Computed values

Crystal & Case & Theory & Remark & E_seg relative to a substitutional site in bulk TiSi2 (negative if bound) [eV] \\
\hline
W on the Si site at the (131) twin boundary in C54 TiSi2 & substituting on the most open Si site, one solute atom per 0.73 nm², with a the shortest axis and c the longest & r2SCAN & not checked against measurements & -0.60 \\
Co substituting for Ti at the coincidence interface of C54 TiSi2(001) with Ti-terminated TiN(111) & substituting on the most open Ti site, one solute atom per 1.38 nm², matched at 7:19 surface cells, rotated by 4.2°, TiN strained by -3.1% and -3.6%, with a the shortest axis and c the longest & r2SCAN & not checked against measurements; an idealized interface, with no sites tried inside the TiN; the host has moments that may be an artifact; the interface was relaxed in a higher electronic state & -1.56 \\